{"formula": "aqueous deprotonation with ligand loss [Zn(CH2N5)(H2O)5]⁺ → [Zn(CH2N5)(OH)(H2O)3] + H2O + H⁺", "case": "ligand, in any protonation state: 5-aminotetrazolate", "xc": "DLPNO-CCSD(T)/CBS//B3LYP-D4 plus ωB97M-V/SMD solvation with no outer waters and a literature proton hydration energy", "remark": "the same calculation in ωB97M-V/SMD missed its lab check; the method's mean absolute error on like measurements is 4.4 log units", "acid dissociation exponent at 25 °C": 7.3}
{"formula": "outward diffusion of O at the stepped Rh(211) surface", "case": "the most weakly bound atom of an adsorbed layer of 9.9 O atoms/nm² (7 per cell), with the others left on the surface, from its most stable site up to 2.15 Å deep to that on the surface", "xc": "rev-vdW-DF2", "remark": "not checked against measurements; metastable, as a structure with another adatom moved lies lower; the saddle leads to a state with another adatom moved", "E_a (overall, without ZPE) [eV]": 0.00}